DFT results

We ran PBE0-D3(BJ)//ωB97X-D3(BJ) on gaseous InH(OEt) (name: ethoxohydridoindium) (remark: not checked against measurements) and found that its vertical ionization potential is 7.78 eV, its adiabatic ionisation energy is 6.80 eV, its vertical electron affinity is 1.26 eV, its electron affinity E(optimized neutral) − E(optimized anion) is 1.78 eV and its vertical detachment energy of the anion is 2.10 eV.
We ran B2GP-PLYP-D3(BJ)//ωB97X-D3(BJ) on gaseous PHF2 (name: difluorophosphine) and found that its vertical ionization potential is 10.87 eV.
We ran CCSD(T)//ωB97X-D3(BJ) on gaseous PhNHMe (name: N-methylaniline) and found that its vertical ionization potential is 7.67 eV and its adiabatic ionisation energy is 7.41 eV.
When gaseous MoOS (name: oxosulfidomolybdenum) is calculated with B2GP-PLYP-D3(BJ)//ωB97X-D3(BJ) (remark: not checked against measurements; spin-contaminated), the vertical ionization potential is 8.80 eV.
We ran ωB97M-V//ωB97X-D3(BJ) on gaseous Ge(SiH3) (name: (silyl)germanium) (remark: not checked against measurements) and found that its vertical ionization potential is 7.56 eV, its adiabatic ionisation energy is 7.44 eV, its vertical electron affinity is 1.43 eV, its electron affinity E(optimized neutral) − E(optimized anion) is 1.56 eV and its vertical detachment energy of the anion is 1.64 eV.
We ran PBE0-D3(BJ)//ωB97X-D3(BJ) on gaseous TaF5(OMe2) (name: (dimethyl ether)pentafluorotantalum) (remark: not checked against measurements) and found that its vertical ionization potential is 11.73 eV, its adiabatic IE to a weakly bound cationic complex of fragments is 10.26 eV, its electron affinity E(optimized neutral) − E(optimized anion) is 0.36 eV and its vertical detachment energy of the anion is 1.26 eV.
We ran PBE0-D3(BJ)//ωB97X-D3(BJ) on gaseous WEtCl5 (name: pentachloro(ethyl)tungsten) (remark: not checked against measurements) and found that its vertical ionization potential is 9.66 eV, its adiabatic ionization energy (rearranged cation) is 7.24 eV, its vertical electron affinity is 3.37 eV, its electron affinity E(optimized neutral) − E(optimized anion) is 3.65 eV and its vertical detachment energy of the anion is 3.87 eV.
When gaseous furan is calculated with r2SCAN-D4//ωB97X-D3(BJ) (remark: this method's mean absolute error is over its lab check's limit), the vertical ionization potential is 8.82 eV.
When gaseous TeOF4 (name: tetrafluorooxotellurium) is calculated with CCSD(T)//ωB97X-D3(BJ) (remark: not checked against measurements), the vertical ionization potential is 12.90 eV, the adiabatic ionisation energy is 11.98 eV, the vertical electron affinity is 1.93 eV and the vertical detachment energy of the anion is 4.94 eV.
We ran B2GP-PLYP-D3(BJ)//ωB97X-D3(BJ) on gaseous Zr(OtBu)4 (name: tetrakis(tert-butoxo)zirconium) (remark: not checked against measurements) and found that its vertical ionization potential is 9.03 eV and its adiabatic ionisation energy is 8.54 eV.
We ran PBE0-D3(BJ)//ωB97X-D3(BJ) on gaseous SnH2Me (name: dihydrido(methyl)tin) (remark: not checked against measurements) and found that its vertical ionization potential is 7.91 eV, its adiabatic ionisation energy is 7.11 eV, its vertical electron affinity is 1.04 eV, its electron affinity E(optimized neutral) − E(optimized anion) is 1.65 eV and its vertical detachment energy of the anion is 2.06 eV.
When gaseous BMe2(NSi2H6) (name: (disilylamino)dimethylborane) is calculated with r2SCAN-D4//ωB97X-D3(BJ) (remark: this method's mean absolute error is over its lab check's limit), the vertical ionization potential is 9.52 eV.